DFT results

DFT-r2SCAN run on Ga3AlP4 in P-43m, cubic, Li_Ga defect, alloy with an ordered atomic arrangement finished: lithium Bader net charge at a total defect charge of -1 = 0.85 e, lithium Bader net charge at a total defect charge of -2 = 0.85 e
DFT-r2SCAN run on PbZrO3 in Pbam, orthorhombic, Li_i defect (remark: this charge state isn't settled) finished: lithium Bader net charge at a total defect charge of -1 = 0.87 e
DFT-r2SCAN run on HfZrO4 in P21, monoclinic, Li_Hf defect, alloy with an ordered atomic arrangement (remark: this charge state isn't settled) finished: lithium Bader net charge at a total defect charge of +2 = 0.90 e